Calculated properties

Compound; Space group; System; Method; Specific surface energy [J/m2]
marcasite-type NiSe2; Pnnm; (100) surface, ending in half a plane of Ni over Se; DFT (r2SCAN); 0.5
MnMo2F12; P-1; (011) surface, ending in F over F and F; r2SCAN+U+rVV10; 0.3
BaBi6O4(PO4)4; P-1, no. 2; (1-10)-oriented surface, top layer Bi, then O; DFT (r2SCAN); 0.7
Sb2AsSe2; C2/m, no. 12; (10-1)-oriented surface, top layer Sb, then Se and As; r2SCAN+rVV10; 0.4
Ta5Ge3; I4/mcm, no. 140; (101)-oriented surface, top layer half a plane of Ta, then Ge, Ta, Ge, Ta, Ge and 3 Ta; DFT (r2SCAN); 2.3
orthorhombic SiS2; -; (110)-oriented surface, top layer S, then S and 2 Si; r2SCAN+rVV10; 0.1
α-MgPd3; I4/mmm; (114) surface, ending in MgPd3 over MgPd3; DFT (r2SCAN); 1.4
epsilon-NiIn; -; (0001)-oriented surface, top layer half a plane of In, then Ni3In; DFT (r2SCAN); 1.4
AgNbO(SeO3)2; Cmcm, no. 63; (110)-oriented surface, top layer O, then half a plane of Ag, Se and 3 O; r2SCAN+rVV10; 0.5
Ba2NiF6; I4/mmm, no. 139; (101)-oriented surface, top layer half a plane of F, then Ba; r2SCAN+U; 0.6
Cs2RbCo(CN)6; P21/c; (10-1) surface, ending in N (out of CN2) over CN (out of CN2) and N; DFT (r2SCAN); 0.2
Ta5N6; P6_3/mcm, no. 193; (10-10)-oriented surface, top layer half a plane of TaN2, then Ta2N2; DFT (r2SCAN); 2.5
CePdIn4; Cmcm, no. 63; (001)-oriented surface, top layer half a plane of In, then In and CePdIn; DFT (r2SCAN); 1.0
C15 SrAl2; -; (100)-oriented surface, top layer half a plane of Al, then Sr; DFT (r2SCAN); 0.8
Sr2MnSb2; Pnma, no. 62; (100)-oriented surface, top layer half a plane of Sb, then 2 Sb and Mn; r2SCAN+rVV10; 1.1
Ti3ZnC; Pm-3m; (111) surface, ending in half a plane of C over Ti3Zn; DFT (r2SCAN); 2.7
GdTe2; P4/nmm; (001) surface, ending in Te over Gd; r2SCAN+rVV10; 0.6
YbRh2; Fd-3m; (100) surface, ending in half a plane of Rh over Yb; DFT (r2SCAN); 1.9
Ba3Lu4O9; R32, no. 155; (10-11)-oriented surface, top layer 2 O, then Ba; DFT (r2SCAN); 1.4
Ni3Sn; Pmmn, no. 59; (010)-oriented surface, top layer half a plane of Ni, then NiSn; DFT (r2SCAN); 1.9
α-Al4SiC4; -; (21-30)-oriented surface, top layer Al3C2, then Al2Si2C4; DFT (r2SCAN); 2.0
BaSrMnWO6; F-43m; (110) surface, ending in 2 O over BaSrMnWO2; r2SCAN+U; 1.0
MgCuP; Pnma, no. 62; (001)-oriented surface, top layer Mg, then P; DFT (r2SCAN); 1.1
MgNi2Bi4; Cmcm, no. 63; (001)-oriented surface, top layer 2 Bi, then MgNi2; r2SCAN+rVV10; 0.3